First-principles data

glassy InGaZnO4, Ga atom (bonded to 4 O; 2.24 Å from the defect) at an O vacancy holding one H (charge +1; as H on metal; the missing O was bonded to 3 In and 1 Ga; nearest metals In at 2.1 Å, In at 2.2 Å, Ga at 2.3 Å, In at 2.3 Å and Ga at 3.3 Å) / HSE06 on r2SCAN geometries (remark: such values missed their lab check; a learned potential made the glass) / quadrupole coupling C_Q of ⁷¹Ga -24.4 MHz